Computed values

Crystal	Symmetry	Theory	Remark	Net magnetic moment [μB per atom]
Sm4MgRh	F-43m	r2SCAN	4f moments left out	0.00
Ti4ZnB4	No. 71	r2SCAN	-	0.00
hexagonal Zr$_{3}$AlC$_{3}$	P6$_{3}$/mmc	r2SCAN	-	0.00
Ag3Sn2Ge3P6	I-43m	r2SCAN	-	0.00
LiBiSe2	P41212	HSEsol	-	0.00
V2W2O11	R-3m	r2SCAN+U	-	0.00
rhombohedral Li$_{3}$Pb$_{2}$Lu$_{3}$Te$_{8}$	R$\bar{3}$m	r2SCAN+rVV10	-	0.00
Pt2GeP2S	P21	HSE06	-	0.00
D022 TaNi$_{3}$	I4/mmm	PBEsol	-	0.00
CsIn3Te4	C2/c	HSEsol	-	0.00
monoclinic DySb$_{3}$Se$_{6}$	P2$_{1}$/m	r2SCAN+rVV10	4f moments left out	0.00
cubic Mg$_{4}$B$_{6}$O$_{12}$Te	I$\bar{4}$3m	r2SCAN	-	0.00
RbNbS2	P-6m2	r2SCAN+rVV10	-	0.00
triclinic Li$_{6}$Mg$_{3}$CrSi$_{2}$O$_{12}$	P1	r2SCAN+U	the magnetic order is undecided	0.08
tetragonal Rb$_{3}$ReO$_{5}$	P$\bar{4}$2$_{1}$m	r2SCAN0	-	0.00
TaReP2	P-6m2	r2SCAN	-	0.00
rhombohedral Ge$_{2}$Te$_{5}$	R$\bar{3}$m	optB86b-vdW	-	0.00
trigonal InMoS$_{2}$	P$\bar{3}$m1	r2SCAN+rVV10	-	0.00
hexagonal Zn$_{4}$H$_{2}$SCl$_{4}$	P6$_{3}$mc	HSE06	-	0.00
orthorhombic LaBiO$_{4}$	Cmc2$_{1}$	HSE06	-	0.00
orthorhombic VO	Pmmn	r2SCAN	-	0.00
Sr2NiPdH6	Fm-3m	r2SCAN	-	0.00
rhombohedral Sc$_{2}$SbTe	R$\bar{3}$m	r2SCAN+rVV10	-	0.00
cubic Ca$_{2}$Y$_{6}$BiSe$_{7}$	Fm$\bar{3}$m	r2SCAN	-	0.00